DFT results

Q: What does r2SCAN meta-GGA give for tetragonal Zr5Sc4 (space group I4/mmm)?
A: The N(E_F) is 1.35 per eV per atom.

Task: estimate the r2SCAN+rVV10 result for FrNaS (space group P4/nmm).
Answer: electron density-of-states effective mass 0.25 m₀, N_C (300 K) 3.1e+18 cm⁻³, gap to the next-higher conduction band 0.27 eV, hole effective mass 2.2 m₀, density-of-states mass m_d* for holes 3.7 m₀ and effective density of states at the valence band edge at 300 K 1.8e+20 cm⁻³

Q: What does r2SCAN meta-GGA give for tetragonal Sn3Ag4MgBa2 (space group P-4m2)?
A: The bulk elastic modulus is 52 GPa.

Q: What does r2SCAN+rVV10 give for tetragonal Fe4S5 (space group P4/n)?
A: The average Bader charge of Fe is 1.01 e and the average Bader charge of S is -0.81 e.

Task: estimate the r2SCAN meta-GGA result for orthorhombic RuTiAs (space group Ima2).
Answer: mean atomic volume 15 Å^3/atom

Q: What does r2SCAN+rVV10 give for trigonal SbSe2 (space group P-3m1)?
A: The 450 nm reflectance is 39 %, the 550 nm reflectance is 34 %, the 633 nm reflectance is 28 % and the 650 nm reflectance is 28 %.

Task: estimate the r2SCAN meta-GGA result for Nb5IrPt4 (space group P4/mmm).
Answer: volume-specific absorption cross-section σ_abs/V of a small sphere in H₂O (400–700 nm) 11 μm²/μm³ and volume-specific absorption cross-section σ_abs/V of a small sphere in H₂O (700–1350 nm) 4.2 μm²/μm³

Task: estimate the r2SCAN+rVV10 result for Cs2NaAmBr6 (space group Fm-3m).
Answer: electron density-of-states effective mass 2.5 m₀, N_C (300 K) 1e+20 cm⁻³, splitting between the lowest CB and the next like-spin CB 3.48 eV, separation between the spin-up and spin-down conduction band minima 2.65 eV, hole effective mass 5.4 m₀ and density-of-states mass m_d* for holes 7.2 m₀